Computed values

crystal & space group & case & theory & result \\
\hline
Sc2Al3Ge2 & - & (100) film, about 10 Å thick (on the ordered crystal's own axes) & hybrid DFT (HSE06) & N(E) within ~0.2 eV of E$_{F}$ 0.452 states/eV per atom \\
Rb$_{2}$NiCl$_{5}$ & I4mm & (100) face, 14.1 Å thin film & HISS & valence band maximum below the vacuum level 8.08 eV \\